compound & symmetry & method & shear modulus (VRH average) [GPa] & modulus of elasticity (Hill average) [GPa] & VRH Poisson's ratio & polycrystalline longitudinal elastic wave velocity vl [km/s] & transverse wave speed cT in a polycrystalline solid [km/s] & Debye temperature (elastic) [K] \\
\hline
monoclinic Mg₅S₂SeTe₂ & C2/m & MACE-MPA-0 (machine-learned potential) & 33.67 & 82.93 & 0.232 & 4.963 & 2.933 & 344.9 \\